Computed values

fluorinated (-111) facet of m-ZrO2 carrying 18.0 F per square nanometre, ligand transfer F* + Hhfac → hfac* + HF, which hands hfac to a top Zr atom (originally bonded to 5 F and 3 O), 1.33 nm² cell / r²SCAN+rVV10 (remark: the starting site has a lower form; the surface is metastable, as it has a lower form) / length of the new O-Zr bond in the product 2.08 Å
diffusion of the As interstitial or interstitialcy along the Σ5 (210)[001] symmetric tilt grain boundary in diamond-cubic Si, charge 0 / DD-PBE0 (remark: not checked against measurements; its electronic state is unsure) / migration barrier (along [001]) 0.82 eV / migration barrier in the easiest direction minus the bulk's 0.61 eV / migration barrier in the easiest direction minus the bulk's, plus the segregation energy -1.03 eV
Re at the coincidence interface of Cu(111) with β-Si3N4(0001), one solute atom per 0.50 nm², matched at 9:1 surface cells, rotated by 0°, Si3N4 strained by -0.3% and -0.3% / r²SCAN (remark: this method missed its lab check; an idealized interface, with no sites tried inside the Si3N4; the conductor would break within itself first; the fracture surfaces are metastable; includes a transfer of charge that parted faces wouldn't have) / Rice-Wang change in the work of separation per solute atom (negative if embrittling) (solute on the Si3N4 fracture surface) 0.55 eV / change in the work of separation per area (solute on the Si3N4 fracture surface) 0.18 J/m²
Cd-doped polar orthorhombic ZrO2 (Pca2₁) with Cd on 3.12% of cation sites and charge-compensating vacancies on 1.56% of O sites, stress-free, one quasi-random Zr31CdO63 cell, lowest unconstrained path found for polarization reversal in 32 formula units / LDA (remark: not checked against measurements) / switching barrier 22.8 meV per formula unit
*HCN → *CH + *N on CoSi2(111) (Si-terminated) / harmonic transition-state theory on r²SCAN+rVV10//rev-vdW-DF2 (remark: the same calculation in rev-vdW-DF2 missed its lab check on barriers; the surface itself rearranges) / log10 of the backward rate constant in s⁻¹ (300 °C, per site at unit coverages) 3.3
monoclinic HfO2 [P21/c], La on Hf's site next to interstitial H, charge -1, spin 1/2, about C1 symmetry, nucleus: H with 1 O at 0.98 Å, 1 Hf at 2.37 Å and 1 La at 2.83 Å, part of the defect, 2.37 Å from the atom with the most spin / r²SCAN on HSE06 geometries (remark: this charge is never the stable one) / isotropic ¹H hyperfine coupling a 6.97 MHz / axial ¹H hyperfine coupling b (A∥ = a + 2b) 2.04 MHz / net spin on the atom (in its Voronoi cell) 0.011 electrons
amorphous SiO2 with 4.1 OH per 100 Å² of surface, inhibitor layer of pyridine (bound by pyridine → pyridine*), 1.45 nm² cell / r²SCAN+rVV10 (remark: this method missed its lab check on layers' densities and losses; one more molecule would fit; one patch of a glass that a learned potential made; the slab has a lower form; this layer may not form) / saturation coverage (until sites run out or further molecules gain over 0.5 eV less than the first) 2.1 molecules per nm²
gaseous In(NCO)3, name: tris(isocyanato)indium / ωB97M-V//ωB97X-D3(BJ) / change in the cation's energy on relaxing from the neutral's geometry -0.80 eV / change in the anion's energy on relaxing from the neutral's geometry -1.87 eV
the gas-phase reaction Y(OiPr)3 → Y(OiPr)2 + OiPr / a collision-limit estimate on CCSD(T)//PBE0-D3(BJ) (remark: not checked against measurements) / log10 of an upper bound on the high-pressure rate constant in s⁻¹ (200 °C) -33.5 / log10 of an upper bound on the high-pressure rate constant in s⁻¹ (300 °C) -24.4 / log10 of an upper bound on the high-pressure rate constant in s⁻¹ (400 °C) -17.9
O-site N dopant in amorphous InGaZnO (In/Ga/Zn = 2/1/1), at an O site originally bonded to Ga at 1.83 Å, Ga at 1.84 Å, Zn at 2.03 Å, Fermi level at the conduction band minimum, against ½N2 and ½O2 / r²SCAN (remark: a learned potential made the glass; not checked against measurements, and a related check on crystals missed; one site in one model) / formation energy (charge +1) 5.25 eV / formation energy (charge -1) 4.11 eV
freestanding (110)-oriented film of rocksalt MgO (Fm-3m, 10 cation layers thick), 2×2 cell, with 5 H2O taken up on each face per 50 Å² cell / r²SCAN+rVV10 (remark: not checked against measurements; some molecules are loosely bound and turn easily; sensitive to the arrangement of H) / magnitude of the difference between its faces' vacuum levels 0.00 eV / change in ionisation energy from the bare film (from the bulk band edge, mean of both faces) 0.90 eV
gas-phase dissociative ionization e⁻ + SnEt3Cl → SnEt2Cl + C2H5⁺ + 2 e⁻ / PBE0-D3(BJ)//ωB97X-D3(BJ) (remark: not checked against measurements) / thermochemical threshold energy at 0 K 10.78 eV
amorphous In-Ga-Zn oxide (In:Ga:Zn = 1:4:1), In atom (neighbours O at 2.14, 2.15, 2.16, 2.22 and 2.23 Å; nearest metal Ga at 3.00 Å; 4.3 Å from the defect) at an O vacancy (charge +1; the missing O was bonded to 1 In and 2 Ga; nearest metals In at 1.2 Å, Ga at 2.6 Å, Ga at 3.1 Å, Ga at 3.3 Å and Zn at 3.4 Å) / r²SCAN (remark: a learned potential made the glass; this form is never the stable one in HSE06) / net s spin on the atom (in its PAW sphere) 0.002 electrons / net p spin on the atom (in its PAW sphere) 0.000 electrons / net d spin on the atom (in its PAW sphere) 0.001 electrons
Si-doped Σ11 (113)[1-10] symmetric tilt grain boundary in bcc Mo, substituting on the most compressed Mo site, one solute atom per 0.99 nm² / r²SCAN (remark: this method missed its lab check) / segregation energy from a substitutional site in bulk Mo (negative if bound) -1.39 eV
gaseous ZrF4(NCMe), name: (acetonitrile)tetrafluorozirconium / binary-encounter-Bethe (BEB) theory on Hartree-Fock orbitals with an ωB97M-V threshold (remark: not checked against measurements; its ionization threshold is unsure; Hartree-Fock's electronic state may differ from DFT's) / electron-impact ionization rate coefficient (Maxwellian electrons, kT = 2 eV) 3.8e-17 m³/s / electron-impact ionization rate coefficient (Maxwellian electrons, kT = 3 eV) 6e-16 m³/s / electron-impact ionization rate coefficient (Maxwellian electrons, kT = 5 eV) 6.7e-15 m³/s / electron-impact ionization rate coefficient (Maxwellian electrons, kT = 10 eV) 5.3e-14 m³/s
Rh, averaged over orientations, single crystal with fully diffuse surfaces / r²SCAN + spin-orbit coupling + a Boltzmann size-effect model / thin-film resistivity at 295 K (5 nm thick) 7.98 μΩ cm / thin-film resistivity at 295 K (10 nm thick) 6.37 μΩ cm / thin-film resistivity at 295 K (20 nm thick) 5.54 μΩ cm / thin-film resistivity at 295 K (50 nm thick) 5.07 μΩ cm
Cp overlayer on the mixed Al/Co-terminated (110) face of CoAl, 1.6 nm² cell / RPBE//rev-vdW-DF2 (remark: not checked against measurements; a forced packing, past saturation) / mean formation energy per adsorbate (5.0 per nm², against CH4(g) and H2(g)) 7.51 eV
bare W(110), reaction SiMe2(nBu)(NMe2) → C8H20NSi* + H* (by C-H scission; SiMe2(nBu)(NMe2) = butyl(dimethylamino)dimethylsilane), 1.13 nm² cell / RPBE//r²SCAN+rVV10 (remark: not checked against measurements) / reaction energy (from the separated reactants to the adsorbed products, with the surface annealed) -0.14 eV
gaseous SiO2, name: silicon dioxide / r²SCAN-D4//ωB97X-D3(BJ) (remark: this method's mean absolute error is over its lab check's limit) / vertical ionization energy 12.39 eV
breakup of the free negative ion S3⁻ into S2⁻ and S fragments, parent molecule: trisulfur / ωB97M-V//ωB97X-D3(BJ) (remark: not checked against measurements) / dissociation energy at 0 K 3.36 eV
the gas-phase dissociation GeH3(iPr) → GeH3 + iPr / r²SCAN-D4//ωB97X-D3(BJ) (remark: not checked against measurements) / bond dissociation energy at 0 K 2.72 eV
monoclinic (P21/c) Hf0.5Zr0.5O2 with Pb on 9.38% of the cation sites and compensating vacancies on 4.69% of the O sites, stress-free, one quasi-random Zr15Hf14Pb3O61 cell / r²SCAN (remark: not checked against measurements) / energy relative to the polar Pca21 phase -13.6 meV per formula unit
interstitial H in amorphous InGaZnO4 (cooled at 3 K/ps) / r²SCAN + transition-state theory (remark: a learned potential made the glass; the activation energy is too high, to judge by measurements) / standard deviation over samples of the activation energy of the defect's diffusivity (charge +1, 100 to 400 °C) 0.17 eV
the reaction AlH3(N(CH3)3)* → AlH3* + N(CH3)3* on Al/Ni-terminated NiAl(110) precovered with 3.2 CH2CHCH2 per nm², 0.94 nm² cell / RPBE//rev-vdW-DF2 (remark: only an estimate, as no saddle converged; the clean surface's value is doubtful; the top lies below the separated reactants or products) / energy of the transition state less that on the clean surface, both relative to the gas 0.31 eV
P4mm PbZr0.5Ti0.5O3(001) ferroelectric capacitor with RuO2-terminated SrRuO3(001) top and bottom electrodes in short circuit, 17 cation planes thick, ending in PbO, ordered alloy, cubic perovskite SrRuO3 strained to fit the film, abrupt single-domain model / TASK on r²SCAN+rVV10 geometries (remark: the same calculation in r2SCAN+rVV10 missed its lab check; sensitive to spin; includes any change in the interface's bonding) / change in the electron barrier on polarization switching (pointing away from the electrode minus toward it) 1.35 eV
wurtzite ZnO doped with 50% Mg on the cation sites, (0001) film at 0% biaxial strain, one quasi-random Zn24Mg24O48 cell, single domain / PBEsol (remark: not checked against measurements) / elastic constant C11 195 GPa / elastic constant C12 111 GPa / elastic constant C13 100 GPa / elastic constant C33 174 GPa / elastic constant C44 44 GPa
aqueous-phase scission of the aluminum–nitrogen bond in Al(OH)2(H2O)-NHAl(OH)2(H2O) (a molecular model for AlN) by H3PO4, 3 further explicit waters, etchant at 1 mol/L, a path on which the metal first binds the new group / PBE0-D3(BJ)/SMD//B3LYP-D4 (remark: this method missed its lab check; the change with temperature is unreliable; the metal has fewer neighbors than in many solids, so may react far more easily than its film; the metal may hold too few waters; ωB97M-V's barriers on metals are below measured ones; forms with a further bridge, which can be much lower, were left out) / log10 of the Eyring rate per bond in s⁻¹ (80 °C, 1 mol/L of etchant) 5.3 / log10 of the Eyring rate per bond in s⁻¹ (160 °C, 1 mol/L of etchant) 6.9
formation of the O⁺ fragment ion from gaseous PO2F⁺ by neutral loss of POF / ωB97M-V//ωB97X-D3(BJ) (remark: not checked against measurements) / dissociation energy at 0 K 5.65 eV
amorphous multicomponent oxide with In, Ga and Zn cations in a mole ratio of 1:1:2, O atom (bonded to 1 In and 3 Zn; 3.62 Å from the defect) at an O vacancy (charge +2; the missing O was bonded to 2 In and 1 Ga; nearest metals In at 2.2 Å, Ga at 2.5 Å, In at 2.5 Å, Zn at 3.4 Å and In at 3.9 Å) / HSE06 on r²SCAN geometries (remark: such values missed their lab check; a learned potential made the glass; includes a lasting rearrangement of the glass) / quadrupole coupling C_Q of ¹⁷O 0.88 MHz
amorphous multicomponent oxide with In, Ga and Zn cations in a mole ratio of 2:2:1, Ga atom (bonded to 5 O; 2.88 Å from the defect) at interstitial H (charge -1; as a hydroxyl; nearest metals Ga at 2.3 Å, In at 2.7 Å, Ga at 2.9 Å, In at 2.9 Å and Ga at 2.9 Å) / HSE06 on r²SCAN geometries (remark: such values missed their lab check; a learned potential made the glass; metals trap two of the electrons, and in HSE06 such forms are almost never as stable as charge +1) / quadrupole coupling C_Q of ⁷¹Ga -20.5 MHz
orthorhombic AlHf [Cmcm], aluminum self-interstitial / RPBE + dilute-defect thermodynamics (remark: not checked against measurements) / effective formation energy at low temperature (stoichiometric crystal) 3.07 eV
beta-Si3N4, silver interstitial, net spin 0 μB at charge +1 and 1 μB at charge 0 / HSE06 / transition level above valence band (+1/0) 4.49 eV / transition level below conduction band (+1/0) 1.28 eV